gas-phase dissociative ionization e⁻ + WO2Me2 → W(O)Me2 + O⁺ + 2 e⁻ by ωB97M-V//ωB97X-D3(BJ) (remark: not checked against measurements; a ground state's spin is unsure) -> thermochemical threshold Eth(0 K) 21.33 eV
amorphous SiO2 surface with an OH density of 4.1 nm⁻², bis(tert-butylimido)bis(dimethylamido)molybdenum adsorbed on a full inhibitor layer of butylphosphonic acid (bound by BuPO3H2 + OH* → PC4H10O3* + H2O; 3.4 per nm²), 1.45 nm² supercell, gas pressure 10 Pa by transition-state theory on ωB97M-V//r2SCAN+rVV10 (remark: not checked against measurements; one patch of a glass that a learned potential made; the slab has a lower form; with estimated vibrations) -> log10 of the equilibrium fractional coverage by the intact molecule at 250 °C, ignoring reactions -6.4
cleavage of the Si-H bond in Si(OH)2F-H by aqueous F⁻, associative attack at 1 molar etchant, with 3 more water molecules included explicitly by ωB97M-V/C-PCM//B3LYP-D4 (remark: this method missed its lab check; the change with temperature is unreliable) -> log10(k_Eyring/s⁻¹) per bond at 80 °C with 1 mol/L etchant 1.0
the reaction Ru(EtCp)2* + H* → Ru(EtCp)* + EtCpH* on Al-terminated RuAl(100), EtCpH: 1-ethylcyclopentadiene by harmonic transition-state theory on optB88-vdW//rev-vdW-DF2 (remark: the same calculation in rev-vdW-DF2 missed its lab check on barriers; only an estimate, as no saddle converged) -> log₁₀(k1/s⁻¹), forward step, per site with θ = 1 for each adsorbed reactant, T = 200 °C -10.6, log₁₀(k1/s⁻¹), forward step, per site with θ = 1 for each adsorbed reactant, T = 300 °C -6.6, log₁₀(k1/s⁻¹), forward step, per site with θ = 1 for each adsorbed reactant, T = 400 °C -3.8, log10 of the backward rate constant in site⁻¹ s⁻¹ at 300 °C and unit coverages -21.8